According to HSE06, Zr on Al's site next to a vacancy of Al in wurtzite AlN [P63mc] (charge 0, spin 1, about Cs symmetry, nucleus: N with 4 Al at 1.88 to 1.90 Å, 2.91 Å from the atom with the most spin, mean of 2 alike) has a ¹⁴N principal hyperfine coupling constant (smallest in magnitude) of 0.90 MHz, a ¹⁴N HFC principal value Aii (second largest in magnitude) of 0.91 MHz, a largest-magnitude principal value of the ¹⁴N hyperfine tensor of 3.83 MHz and a core polarisation term of the ¹⁴N isotropic HFCC of -0.87 MHz.

According to HSE06, the C_N–Hᵢ complex in c-boron nitride (charge -1, spin 1/2, about Cs symmetry, nucleus: N with 1 H at 1.04 Å and 3 B at 1.53 Å, 2.38 Å from the atom with the most spin) (remark: this charge is never the stable one) has a ¹⁴N principal hyperfine coupling constant (smallest in magnitude) of 34.8 MHz, a ¹⁴N HFC principal value Aii (second largest in magnitude) of 34.8 MHz, a largest-magnitude principal value of the ¹⁴N hyperfine tensor of 45.5 MHz and a core polarisation term of the ¹⁴N isotropic HFCC of -2.92 MHz.